First-principles data

Pb3CSe in P3m1
functional: rVV10
calculated energy gap: 0.00 eV